[RPBE] HfNiSi (space group F-43m), (110) surface, 8.1 Å film (remark: doubtful: it includes the strain energy of another functional's geometry): surface energy = 2.14 J/m²